DFT results

At the r2SCAN on HSE06 geometries level, a tin–silicon defect pair (Sn_Si–Si_i) in diamond cubic silicon (charge +1, spin 1/2, about Cs symmetry, nucleus: Sn with 5 Si at 2.52 to 2.68 Å, part of the defect, 2.68 Å from the atom with the most spin) (remark: this charge is never the stable one) shows a spin-up minus spin-down electron count in the atom's Voronoi cell of 0.013 electrons.
At the r2SCAN on HSE06 geometries level, a phosphorus–phosphorus defect pair (P_Si–P_Si) in β-silicon nitride (charge -1, spin 1/2, about C1 symmetry, nucleus: Si with 4 N at 1.72 to 1.74 Å, 2.59 Å from the atom with the most spin) (remark: this charge is never the stable one) shows a spin-up minus spin-down electron count in the atom's Voronoi cell of 0.041 electrons.
According to r2SCAN on HSE06 geometries, a nickel-on-silicon substitution (Ni_Si) in 4H-silicon carbide (4H polytype, charge -2, spin 1, on the hexagonal site of Si, about C3v symmetry, nucleus: Si with 4 C at 1.82 to 1.91 Å, 3.1 Å from the atom with the most spin, mean of 3 alike) has a spin-up minus spin-down electron count in the atom's Voronoi cell of 0.001 electrons.
At the r2SCAN on HSE06 geometries level, a vacancy on the lanthanum sublattice (V_La) in hexagonal lanthanum oxide (charge 0, spin 1/2, about C1 symmetry, nucleus: La with 7 O at 2.27 to 2.93 Å, 4.74 Å from the atom with the most spin) (remark: a lower, rearranged state exists; the state is in doubt) shows a spin-up minus spin-down electron count in the atom's Voronoi cell of 0.001 electrons.
At the HSE level, As on Si's site next to N on O's site in α-quartz SiO2 (P3221) (charge +1, spin 1/2, about C1 symmetry, nucleus: Si with 3 O at 1.59 to 1.60 Å and 1 N at 1.76 Å, 1.76 Å from the atom with the most spin) shows a spin-up minus spin-down electron count in the atom's Voronoi cell of -0.001 electrons, a net s-electron spin within the atom's projector augmented-wave sphere of -0.004 electrons, a p-orbital spin population in the atom's PAW sphere of -0.008 electrons and a d contribution to the site's PAW-sphere spin magnetisation of 0.002 electrons.
At the r2SCAN on HSE06 geometries level, an aluminum interstitial (Al_i) in alpha-alumina (charge -2, spin 1/2, about C3 symmetry, nucleus: O with 3 Al at 1.75 to 1.80 Å, 2.96 Å from the atom with the most spin, mean of 3 alike) (remark: the state is in doubt) shows a spin-up minus spin-down electron count in the atom's Voronoi cell of 0.049 electrons.
According to DD-PBE0 on HSE06 geometries, a nitrogen–vacancy defect pair (N_O–V_O) in ferroelectric orthorhombic hafnium oxide (charge 0, spin 1/2, on the O site with 3 Hf at a mean 2.10 Å and the O site with 4 Hf at a mean 2.18 Å, about C1 symmetry, nucleus: Hf with 5 O at 2.08 to 2.19 Å and 1 N at 2.12 Å, 3.92 Å from the atom with the most spin) (remark: the electron may be partly the host's own) has a spin-up minus spin-down electron count in the atom's Voronoi cell of 0.161 electrons.
At the r2SCAN on HSE06 geometries level, a hydrogen–hydrogen defect pair (H_i–H_i) in monoclinic zirconia (P21/c) (charge -1, spin 1/2, about C1 symmetry, nucleus: Zr with 7 O at 2.05 to 2.28 Å, 5.72 Å from the atom with the most spin) (remark: this charge is never the stable one) shows a spin-up minus spin-down electron count in the atom's Voronoi cell of 0.007 electrons.
At the PBEsol on HSE06 geometries level, a gallium–phosphorus divacancy (V_Ga–V_P) in zinc-blende gallium phosphide (charge -1, spin 1/2, about Cs symmetry, nucleus: Ga with 4 P at 2.36 to 2.38 Å, 3.71 Å from the atom with the most spin, mean of 2 alike) (remark: this charge is never the stable one) shows a spin-up minus spin-down electron count in the atom's Voronoi cell of 0.008 electrons.